1. GaN, pair made of a phosphorus dopant on a nitrogen site and a cadmium dopant on a gallium site, charge 0, spin 1/2, about Cs symmetry: r²SCAN on HSE06 geometries summed spin population Σρ(Cd) 0.09 electrons, summed spin population Σρ(Ga) 0.02 electrons, summed spin population Σρ(N) 0.44 electrons, summed spin population Σρ(P) 0.45 electrons